First-principles data

reaction cyclo[CH2CH2CH2CH2CHCH]* → cyclo[CH2CH2CH2CHCHCH]* + H* on Al-terminated γ-TiAl(110) by RPBE//rev-vdW-DF2 => saddle-point energy with respect to the gaseous reactant 1.59 eV
dissociation of adsorbed SiFI3 into adsorbed SiI3 and an adsorbed F atom on Si-terminated PtSi(011) (axes b < a < c) by r2SCAN+rVV10//rev-vdW-DF2 (remark: the same calculation in rev-vdW-DF2 missed its lab check; the path may rise further; only an estimate, as no saddle converged; further bonds break past the saddle) => saddle-point energy with respect to the gaseous reactant -0.55 eV